Task: estimate the HISS result for C on Si's site next to interstitial H in diamond cubic Si (Fd-3m) (net spin 0 μB at charge +1 and 1 μB at charge 0) (remark: such values missed their lab check).
Answer: reorganization energy in charge state +1, from the optimized geometry of charge state 0 0.12 eV, HR factor, q = +1, starting at the q = 0 geometry 4.0, effective vibrational energy ħΩ of the charge +1 state along the +1/0 configuration coordinate 32 meV, reorganization energy in charge state 0, from the optimized geometry of charge state +1 0.10 eV, HR factor, q = 0, starting at the q = +1 geometry 3.4 and effective vibrational energy ħΩ of the charge 0 state along the +1/0 configuration coordinate 28 meV

Q: What does HSE06 give for Al_{Sc} in bixbyite Sc₂O₃ (most stable geometry for each charge state) (remark: not checked against measurements)?
A: The relaxation volume in charge state -1 with the Fermi level at the valence band maximum is -5.3 Å^3 and the defect relaxation volume in charge state -1 at EF = E_CBM is -6.6 Å^3.

Task: estimate the transition-state theory on HSE06-D3(BJ)//r2SCAN+rVV10 result for (cyclopentadienyl)tris(dimethylamido)hafnium adsorbed on a full inhibitor layer of methanethiol (bound by MeSH + OH* → CH3S* + H2O; 3.3 per nm²) on amorphous HfO2 with 6.7 OH per nm² (1.19 nm² cell, gas at 10 Pa) (remark: not checked against measurements; one patch of a glass that a learned potential made; with estimated vibrations).
Answer: log₁₀ of the equilibrium fractional surface coverage of the undissociated molecule at 250 °C, reactions excluded -4.4

Task: estimate the PBEsol ΔSCF on r2SCAN geometries result for V_{Zr} in ZrSiO₄ (I4₁/amd) (charge -2, atom: O with 1 O at 1.49 Å, 1 Si at 1.71 Å and 1 Zr at 2.38 Å, 2.3 Å from the defect) (remark: such values missed their lab check; less sure, as charge may have moved towards the hole).
Answer: O 1s XPS chemical shift relative to the defect-free host 1.73 eV